Calculated properties

Q: What does DFT-r2SCAN give for Fe6CoNi2Si3 [Imm2, No. 44]?
A: The mean distance from Ni to its 8 nearest neighbours is 2.441 Å.

Q: What does DFT-PBEsol give for Mg3BN3 [P4/mmm] (-1.2% uniaxial strain along [001])?
A: The energy relative to the unstrained cell is 1.281 meV/atom and the uniaxial stress, positive in tension is -3.081 GPa.

Q: What does DFT-PBEsol give for La2SnN [R-3m, No. 166] (remark: doubtful)?
A: The Drude plasma energy (along c) is 1.745 eV and the resistivity times mean free path, ρλ (along c) is 76.30 10⁻¹⁶ Ω m².

Task: estimate the rSCAN result for Zr6PdSb [Pm-3, No. 200].
Answer: volume 21.1 Å³ per atom

Task: estimate the DFT-r2SCAN result for RuCu3 [Pm-3m].
Answer: formation energy 0.29 eV per atom

Task: estimate the DFT-r2SCAN result for CaAg4P2 [Cmmm] (+0.8% biaxial strain in the (001) plane).
Answer: lattice constant a 4.170 Å, lattice constant b 15.21 Å, lattice constant c 4.087 Å, density 6.837 g/cm³, mean distance to the nearest neighbour 2.590 Å and shortest distance from Ag to its first shell of neighbours 2.637 Å

Q: What does DFT-PBEsol give for Nb10CoRh [C2/m, No. 12] (-3% equibiaxial strain in (100))?
A: The volume is 16.1 Å³ per atom.

Q: What does BEEF-vdW give for Sc2GaAl [Pmma]?
A: The volume is 19.1 Å³ per atom.